Calculations on C6H10N3O6PZn in P-1 with r2SCAN+rVV10 yield an electron effective mass along a direction 13° from [101] of 4.8 m_e, an electron effective mass along a direction 6° from [1−10] of 9.8 m_e and an electron effective mass along a direction 31° from [11−1] of 27 m_e. With r²SCAN, we obtain for Sc3WB7 in Cmcm (remark: metallic, and in good metals electrons carry most of the heat) a K/G of 1.08, a longitudinal sound velocity of 8.93 km/s, a S-wave velocity VS of 5.75 km/s, a Debye sound velocity vD of 6.31 km/s, a Debye temperature TD of 861 K and a minimal lattice thermal conductivity (k_min) of 2.4 W/m-K. With r2SCAN+rVV10 shifted to the HSE06 gap, we obtain for C8H12BGaIN4S2 in C2/m a refractive index in the long-wavelength limit of 1.90, a high-frequency relative permittivity of 3.60, a n at 589 nm of 1.96, a Δn (long-wavelength limit) of 0.268, a birefringence (λ = 589 nm) of 0.299 and an Abbe's number of 18. Calculations on Cu3SnSeS3 in Cm with r²SCAN yield an average Bader volume of Cu of 13.8 Å³, an average Bader volume of Sn of 19.3 Å³, an average Bader volume of Se of 27.3 Å³ and an average Bader volume of S of 23.9 Å³. With r²SCAN, we obtain for Nb2WSi6 in C222 an ε′(633 nm) of 25 and an absorptive part ε2 of the complex permittivity for 633 nm light of 21. Calculations on ordered Hg0.5Zn0.5Te in Cm with r2SCAN+rVV10 yield an elastic modulus c44 of 23.1 GPa, an elastic modulus c55 of 19.2 GPa, an elastic modulus c66 of 13.7 GPa, an elastic modulus c15 of 2.2 GPa, an elastic modulus c25 of 5.4 GPa and an elastic modulus c35 of -8.0 GPa. With r2SCAN+rVV10, we obtain for Rb2RuBrCl5 in I4mm an energy separation to the next valence band of the same spin of 0.02 eV. With r2SCAN+U, we obtain for LiFeF3 in P2_1/m a density-of-states mass of conduction electrons of 0.90 m_e, an effective conduction band density of states (300 K) of 2.1e+19 cm⁻³, an energy distance to the next-lowest conduction band with the same spin orientation of 0.48 eV, a hole effective mass mh* of 19 m_e, a valence band DOS mass of 20 m_e and a valence-band effective DOS at 300 K of 2.3e+21 cm⁻³. With r²SCAN, we obtain for Sc4Al3 in P6/mmm an average Sc Bader charge of 0.88 e and an average Al Bader charge of -1.18 e. With r2SCAN shifted to the HSE06 gap, we obtain for Na3PSe3S in R3c a refractive index in the long-wavelength limit of 2.17, a high-frequency relative permittivity of 4.72, a n at 589 nm of 2.28, a Δn (long-wavelength limit) of 0.053, a birefringence (λ = 589 nm) of 0.070 and a direct absorption edge (α = 1 μm⁻¹) of 3.44 eV. Calculations on C12H8CuMo3N4O11 in P-1 with r2SCAN+rVV10 shifted to the HSE06 gap yield a refractive index at 589 nm in a direction 16° from the b axis of 1.80, a n(589 nm) nearly ⊥ bc of 2.02 and a n (λ = 589 nm, E at 8° to c) of 2.09. With r²SCAN, we obtain for YFeNi2 in P6_3/mmc a computed Eg of 0.00 eV.